Computed values

PET-OMat-S (machine-learned potential) run on SbVS₄ (#187) (remark: doubtful: it includes the strain energy of another functional's geometry) finished: formation energy from the elements = -0.27 eV atom⁻¹
PBE run on Ag₃Cu₃Sn₂ (#166) finished: formation energy from the elements = 0.08 eV atom⁻¹
PET-OMAD-S (machine-learned potential) run on InGaPAs (#160) finished: formation energy from the elements = -0.26 eV atom⁻¹
PBEsol run on Cs₂Sn₂Cl₃I₃ (#115) finished: formation energy from the elements = -1.28 eV atom⁻¹